According to PBE+D3(BJ), PtSe2 (P-3m1, no. 164) (constrained to the HfSe2 lattice) has a mean nearest-neighbour (NN) spacing of 2.522 Å and an average nearest-neighbor distance at the 6-coordinate Pt site of 2.522 Å.
According to DFT (LDA), ordered Ga0.5Al0.5P0.75As0.25 (Cm, no. 8) has a calculated bandgap energy of 1.10 eV.
According to DFT-PBEsol, BaTiO3 (Pm-3m, no. 221) (constrained to the PbTiO3 lattice) has a calculated bandgap energy of 1.87 eV. Experiment gives unstrained BaTiO3 (Pm-3m) a band gap of 3.41 eV (thermal gap from high-temperature equilibrium conductivity (above 600 C), conductivity minimum vs PO2).
At the r2SCAN+D4 level, H2CdO2 (P-3m1, no. 164) shows a formation energy of -1.19 eV atom⁻¹. When H2CdO2 (P-3m1) is measured, the formation enthalpy is -561 kJ/mol, or -1.16 eV/atom (hexagonal, 298 K).